Simulation summary

When the titanium tantalum oxide TiTa2O6 [P42/mnm] (spin-restricted) is calculated with DFT-r2SCAN, the formation energy is -3.02 eV/atom. When Sc2RhN [I4mm] is calculated with DFT-r2SCAN, the density is 6.06 g/cm³, the cohesive energy is 6.10 eV/atom and the states at Fermi level is 0.152 per eV per atom. We ran DFT-r2SCAN on the (10-10) face of yttrium scandium oxide Y2Sc4O9 [P63cm] and found that its surface energy is 1.29 J/m2. When the (11-24) face of titanium niobium boride TiNbB4 [P6/mmm] is calculated with DFT-PBEsol, the work function is 4.35 eV. We ran DFT-r2SCAN on the (01-12) face of W2Si3O12 [R-3c] (remark: perhaps lowered by a distortion) and found that its surface energy is 0.76 J/m2. When Zr2O3S [P4/nmm] is calculated with DFT-r2SCAN, the volume is 12.4 Å³/atom. When the silver cobalt iron oxide Ag2CoFeO4 [R-3m] (gap: own, wavelength: 193, thickness: 500) is calculated with r²SCAN+U, the theoretical height of the onset of absorption above the band gap is 0.25 eV, the theoretical Kane energy of the transition across the least direct gap is 0.03 eV, the refractive index at 193 nm is 1.20 and the birefringence at 193 nm is 0.077. We ran r²SCAN+U on K2NiF5 [Pnma] and found that its theoretical band gap is 1.41 eV. When intermetallic PdPt2Al6 [P-3m1] is calculated with DFT-PBEsol, the volume is 17.1 Å³/atom. We ran DFT-r2SCAN on Si2BAsO8 [P-4] (remark: without LO-TO splitting) and found that its highest zone-center phonon frequency is 1123 cm-1. When the palladium titanium oxide Pd2TiO6 [C2/m] is calculated with DFT-r2SCAN, the density is 4.48 g/cm³ and the cohesive energy is 4.69 eV/atom. When the lithium germanide LiGe [P4/mmm] is calculated with the RPA on formation and cohesion (on r²SCAN's orbitals), the formation energy by the RPA is -0.22 eV per atom and the cohesive energy by the RPA is 2.86 eV per atom.